Calculated properties

With derived from AMSET without the carriers' screening of phonons (r2SCAN's bands fitted to HSE06's, with spin-orbit coupling), and from the phonons' Boltzmann equation (r2SCAN), we obtain for strontianite (SrCO₃) a ZT_max (n-type, T = 600 K, κ_ph scaled from 300 K) of 0.0367.
Calculations on the (10-12) surface of HfZr2 (P6/mmm) with r²SCAN yield a WF of 3.59 eV.